We ran r2SCAN on TaNb₃Zn₈ (space group No. 156) and found that its Ta 5d PDOS per atom integrated over occupied states is 4.5, its occupied Ta 5d band centre relative to E_F is -1.41 eV, its Nb 4d PDOS per atom integrated over occupied states is 4.8, its occupied Nb 4d band centre relative to E_F is -1.37 eV, its Zn 3d PDOS per atom integrated over occupied states is 9.9 and its occupied Zn 3d band centre relative to E_F is -7.28 eV.

When BaCuRuF₇ (space group No. 9) is calculated with r2SCAN, the Ba 5p PDOS per atom integrated over occupied states is 6.0, the VBM-referenced center of mass of the occupied Ba 5p partial DOS is -11.79 eV, the Cu 3d PDOS per atom integrated over occupied states is 9.2, the VBM-referenced center of mass of the occupied Cu 3d partial DOS is -2.43 eV, the Ru 4d PDOS per atom integrated over occupied states is 6.0 and the VBM-referenced center of mass of the occupied Ru 4d partial DOS is -2.47 eV.

We ran r2SCAN on ZnGa₂Bi₂ (space group No. 127) and found that its Bi 6s PDOS per atom integrated over occupied states is 1.8, its occupied Bi 6s band centre relative to E_F is -10.83 eV, its Bi 6p PDOS per atom integrated over occupied states is 3.1 and its occupied Bi 6p band centre relative to E_F is -2.72 eV.

When HfAu₆Zn₅ (space group No. 10) is calculated with r2SCAN, the Hf 5d PDOS per atom integrated over occupied states is 3.5, the occupied Hf 5d band centre relative to E_F is -3.27 eV, the Au 5d PDOS per atom integrated over occupied states is 9.7, the occupied Au 5d band centre relative to E_F is -5.27 eV, the Zn 3d PDOS per atom integrated over occupied states is 10 and the occupied Zn 3d band centre relative to E_F is -7.93 eV.